crystal  symmetry  system  functional  remark  result
Au8Ga3Sn2  C2/m, monoclinic  Ga-site Ge (8-fold site), site fraction 1/6  r2SCAN  -  density of states N(E) averaged over approximately E_F ± 0.4 eV 0.298 states/eV per atom
Sc2CuSe  P21/m, monoclinic  -  HSE06  -  density of states N(E) averaged over approximately E_F ± 0.4 eV 0.458 states/eV per atom
Mn4Rh4Co3IrSi4  P-43m, cubic  -  HSE06  -  density of states N(E) averaged over approximately E_F ± 0.4 eV 0.173 states/eV per atom; DOS spin polarization near E_F 68.92 %; highest spin moment of any atom 3.897 Bohr magnetons
Mg2LaSi2  P4/mmm, tetragonal  -  PBEsol  -  density of states N(E) averaged over approximately E_F ± 0.4 eV 0.344 states/eV per atom
Nb5Te  Cmmm, orthorhombic  -  r2SCAN  -  density of states N(E) averaged over approximately E_F ± 0.4 eV 0.711 states/eV per atom
Sc3GeTe2  C2/c  -  r²SCAN+rVV10  -  density of states N(E) averaged over approximately E_F ± 0.4 eV 0.383 states/eV per atom
ZrAu  P4/mmm, tetragonal  Au-site Ag, site fraction 1/16  HISS  -  density of states N(E) averaged over approximately E_F ± 0.4 eV 0.829 states/eV per atom
IrPdSi  F-43m, cubic  -  MS-PBEl  -  density of states N(E) averaged over approximately E_F ± 0.4 eV 0.359 states/eV per atom
Ti4Ir7Si6  Im-3m, cubic  Ti-site Sc, site fraction 1/8  LDA  -  density of states N(E) averaged over approximately E_F ± 0.4 eV 0.497 states/eV per atom
Ti2NbCN2  I4mm, tetragonal  neutral N vacancy (next to 4 Nb and 2 Ti), 54 atoms/cell  optPBE-vdW  -  density of states N(E) averaged over approximately E_F ± 0.4 eV 0.375 states/eV per atom
Ag8Ge  C2/m, monoclinic  -  optB88-vdW  doubtful  density of states N(E) averaged over approximately E_F ± 0.4 eV 0.262 states/eV per atom
HfFeCo4  F-43m, cubic  neutral Fe antisite on the Hf site, 24 atoms/cell  HSE06  -  density of states N(E) averaged over approximately E_F ± 0.4 eV 0.435 states/eV per atom; DOS spin polarization near E_F -29.60 %; net spin magnetisation per cell 41.52 Bohr magnetons; highest spin moment of any atom 3.351 Bohr magnetons
Ti3Ru8Al5  I4mm  -  SCAN+rVV10  -  density of states N(E) averaged over approximately E_F ± 0.4 eV 0.643 states/eV per atom
Zr4CuSe4S4  I-4m2, tetragonal  S-site P, site fraction 1/8  LDA  -  density of states N(E) averaged over approximately E_F ± 0.4 eV 0.248 states/eV per atom
Mg15Rh3CuHg2  C2/m, monoclinic  -  SOGGA  -  density of states N(E) averaged over approximately E_F ± 0.4 eV 0.433 states/eV per atom; enthalpy of mixing ΔH_mix from the P4/mmm end members Mg5RhCu and Mg5RhHg 2.784 meV per atom
VPtGa  I4mm, tetragonal  neutral Pt vacancy, 27 atoms/cell  r²SCAN+SOC  -  density of states N(E) averaged over approximately E_F ± 0.4 eV 0.658 states/eV per atom
Ti4Pd2SiGe3  Amm2, orthorhombic  -  optB88-vdW  -  density of states N(E) averaged over approximately E_F ± 0.4 eV 0.687 states/eV per atom
HfZrGe2  Pmc21  As substituting for Ge (next to 2 Ge, 4 Hf and 3 Zr), 1 in 16  r2SCAN  -  density of states N(E) averaged over approximately E_F ± 0.4 eV 0.309 states/eV per atom
Ti2V3Fe  R-3m, rhombohedral  -  optB88-vdW  -  density of states N(E) averaged over approximately E_F ± 0.4 eV 1.101 states/eV per atom
Nb2W2S7Te  P3m1, trigonal  W-site Sc (site 2 of 2), site fraction 1/6  HSE06+D3(BJ)  doubtful: the cells may differ in a second way, such as a distortion that only some of them made, so their differences needn't come from the stated change  density of states N(E) averaged over approximately E_F ± 0.4 eV 0.409 states/eV per atom
Pt7In  Fm-3m, cubic  -  HISS  -  density of states N(E) averaged over approximately E_F ± 0.4 eV 0.857 states/eV per atom
ScCu9In2  C2/m  neutral Cu vacancy (site 3 of 3), 36-atom cell  HSE06  -  density of states N(E) averaged over approximately E_F ± 0.4 eV 0.390 states/eV per atom
YRuIn5  P4/mmm, tetragonal  neutral Y self-interstitial, 28 atoms/cell  vdW-DF3-opt1  -  density of states N(E) averaged over approximately E_F ± 0.4 eV 0.429 states/eV per atom
Ni3Cu3S8  R-3m, rhombohedral  -  LDA  -  density of states N(E) averaged over approximately E_F ± 0.4 eV 0.669 states/eV per atom
ZrCoZn  P31m  Mn substituting for Co (9-fold site), 1 in 9  BEEF-vdW  -  density of states N(E) averaged over approximately E_F ± 0.4 eV 0.898 states/eV per atom
L12 NbRu3  Pm-3m  Sc substituting for Nb, 1 in 8  AM05  -  density of states N(E) averaged over approximately E_F ± 0.4 eV 1.173 states/eV per atom
ScHf3Pt12  P4/mmm, tetragonal  neutral Pt vacancy (site 2 of 5), 32 atoms/cell  MS1  -  density of states N(E) averaged over approximately E_F ± 0.4 eV 0.324 states/eV per atom
Mg2TiPd9  P4/mmm, tetragonal  neutral Pd vacancy (site 2 of 4), 48 atoms/cell  r2SCAN  -  density of states N(E) averaged over approximately E_F ± 0.4 eV 0.772 states/eV per atom
LiRuBi2O6  P21/c, monoclinic  neutral Li vacancy, 40 atoms/cell  PBEsol  not the ground state; doubtful: the moment doesn't fit the electron count, so bands are partly filled on this k-mesh  density of states N(E) averaged over approximately E_F ± 0.4 eV 0.399 states/eV per atom; DOS spin polarization near E_F -3.41 %; net spin magnetisation per cell 8.205 Bohr magnetons; highest spin moment of any atom 1.100 Bohr magnetons
Sr2CaInN  P4/mmm, tetragonal  -  r2SCAN  -  density of states N(E) averaged over approximately E_F ± 0.4 eV 0.787 states/eV per atom
TmFe4Cu3O12  Im-3, cubic  neutral interstitial H, 40 atoms/cell  PBEsol  -  density of states N(E) averaged over approximately E_F ± 0.4 eV 0.784 states/eV per atom; DOS spin polarization near E_F -48.60 %; highest spin moment of any atom 1.695 Bohr magnetons
ScCo2In  P4/mmm, tetragonal  neutral In vacancy, 32 atoms/cell  TASK  -  density of states N(E) averaged over approximately E_F ± 0.4 eV 0.721 states/eV per atom